| crystal | symmetry | theory | D_calc [g/cm^3] | cohesive energy (E_coh) [eV atom⁻¹] | experiment |
|---|---|---|---|---|---|
| orthorhombic Zn(OH)2 (zinc dihydroxide) | Pmn21, No. 31 | r²SCAN+rVV10 | 3.89 | 3.68 | Zn(OH)2 (orthorhombic, P212121): density 3.053 g/cm³ (298 K) |